We ran r²SCAN+D3(BJ) on Pb substituting for Mg in hcp Mg (space group P63/mmc) (1 in 36) and found that its electronic density of states near the Fermi level (within about 0.4 eV) is 0.344 states/eV per atom.